Y3NiAl3Ge2 [P-62m] | r²SCAN | average Bader charge of Y 1.57 e | average Bader charge of Ni -2.24 e | average Bader charge of Al 0.64 e | average Bader charge of Ge -2.19 e
C16H16Se2 [P21/c] | r2SCAN+rVV10 | average Bader charge of C -0.07 e | average Bader charge of H 0.05 e | average Bader charge of Se 0.14 e
monoclinic Sr2LaGa11O20 [Cm] | r²SCAN | average Bader charge of Sr 1.68 e | average Bader charge of La 2.24 e | average Bader charge of Ga 1.95 e | average Bader charge of O -1.35 e
tetragonal In4SnTe5 [I4/mmm] | r2SCAN+rVV10 | average Bader charge of In 0.67 e | average Bader charge of Sn 0.67 e | average Bader charge of Te -0.67 e
monoclinic Rb2ThF7 [C2/c] | r²SCAN | average Bader charge of Rb 0.92 e | average Bader charge of Th 3.03 e | average Bader charge of F -0.70 e
tetragonal Ba2Au4ZnSi3 [P-4m2] | r²SCAN | average Bader charge of Ba 1.29 e | average Bader charge of Au -0.93 e | average Bader charge of Zn 0.40 e | average Bader charge of Si 0.25 e
orthorhombic Mg2AuZn3 [Fmmm] | r²SCAN | average Bader charge of Mg 1.60 e | average Bader charge of Au -1.71 e | average Bader charge of Zn -0.50 e
tetragonal NbZnAl2 [I-4m2] | r²SCAN | average Bader charge of Nb -0.15 e | average Bader charge of Zn -0.75 e | average Bader charge of Al 0.45 e
orthorhombic Y2Zn2Ge3 [Cmcm] | r²SCAN | average Bader charge of Y 1.63 e | average Bader charge of Zn -0.03 e | average Bader charge of Ge -1.07 e
tetragonal NbVPd2 [P4/mmm] | r²SCAN | average Bader charge of Nb 0.96 e | average Bader charge of V 0.86 e | average Bader charge of Pd -0.91 e
rhombohedral BaCu4As2 [R-3m] | r²SCAN | average Bader charge of Ba 1.23 e | average Bader charge of Cu 0.13 e | average Bader charge of As -0.87 e
Y6Pd2O [P21/c] | r²SCAN | average Bader charge of Y 1.20 e | average Bader charge of Pd -2.81 e | average Bader charge of O -1.58 e
monoclinic C8H5NO6 [C2/c] | r2SCAN+rVV10 | average Bader charge of C 0.46 e | average Bader charge of H 0.34 e | average Bader charge of O -0.97 e | average Bader charge of N 0.45 e
Ac4Bi2N2S [C2/m] | r2SCAN+rVV10 | average Bader charge of Bi -1.21 e | average Bader charge of Ac 1.88 e | average Bader charge of N -1.84 e | average Bader charge of S -1.45 e
tetragonal Sc4TiAl3 [P4/mmm] | r²SCAN | average Bader charge of Sc 1.25 e | average Bader charge of Ti -0.21 e | average Bader charge of Al -1.60 e
orthorhombic TlCuHfSeS2 [Cmcm] | r²SCAN | average Bader charge of Tl 0.67 e | average Bader charge of Cu 0.40 e | average Bader charge of Hf 2.18 e | average Bader charge of Se -0.99 e | average Bader charge of S -1.13 e